Computed values

crystal  system  theory  remark  result
free-standing ZrO2 slab (parent phase: polar orthorhombic Pca21, orientation: (011), cation layers: 12)  polarization along c, per 38 Å² cell: 3 H2O on each side, 1 H⁺ removed from the positive side and added to the negative side  r²SCAN+rVV10  not checked against measurements  average bond length in cation layer 7 from the positive polar surface 2.148 angstrom; average bond length in cation layer 8 from the positive polar surface 2.148 angstrom; average bond length in cation layer 9 from the positive polar surface 2.148 angstrom; average bond length in cation layer 10 from the positive polar surface 2.150 angstrom; average bond length in cation layer 11 from the positive polar surface 2.146 angstrom; average bond length in cation layer 12 from the positive polar surface 2.132 angstrom
free-standing Hf0.5Zr0.5O2 slab (parent phase: polar orthorhombic Pca21, orientation: (011), cation layers: 8)  polar axis c, Hf and Zr in alternate planes, with 1 × (O replaced by NH) on each face per 37 Å² cell, faces named by its polarization as cut  r²SCAN+rVV10  not checked against measurements; the film left that phase as it relaxed, and what it became depends on the search  average bond length in cation layer 7 from the positive polar surface 2.144 angstrom; average bond length in cation layer 8 from the positive polar surface 2.120 angstrom
c-CeO2(110) (fluorite, Fm-3m, free-standing slab, 8 cation layers)  double-sided H2O adsorption, 1 per side per 42 Å² cell  r²SCAN+rVV10  not checked against measurements; sensitive to the arrangement of H  mean nearest-neighbor cation–anion distance in cation layer 7 from the face with higher E_vac 2.348 angstrom; mean nearest-neighbor cation–anion distance in cation layer 8 from the face with higher E_vac 2.275 angstrom
Pmn21-HfO2 (polar orthorhombic) as a freestanding (011) slab 8 cation layers thick  indexed with a = 3.4 Å, b = 5.1 Å, c = 3.8 Å, no adsorbates, positive and negative faces defined by the polarization of the unrelaxed slab  r²SCAN+rVV10  not checked against measurements; the film left that phase as it relaxed, and what it became depends on the search; the phase may yet survive in DFT; a lower form may have been missed  average bond length in cation layer 7 from the positive polar surface 2.122 angstrom; average bond length in cation layer 8 from the positive polar surface 2.104 angstrom